## C interstitial near the SiO2/4H-SiC(1-100) interface, 5.7 Å into the amorphous SiO2 from interface 1, bonded to 1 O + 1 Si at charge +2, bonded to 1 O + 2 Si at charge -2
TASK results
remark: one site in one model; includes a wider rearrangement of the stack; the same calculation in HSE06 missed its lab check
ε(+2/0) − E_VBM, 4H-SiC: 0.28 eV
ε(0/-1) − E_VBM, 4H-SiC: 2.95 eV